Simulation summary

the aqueous reaction H2O + SiF(OH)2(OSiH3) → HF + Si(OH)3(OSiH3) (undissociated molecules at 1 mol/L in pure water, no explicit solvent) was studied in ωB97M-V/C-PCM//B3LYP-D4 (remark: checked against only a few measurements), where its Gibbs energy of reaction at 25 °C equals 30.7 kJ/mol.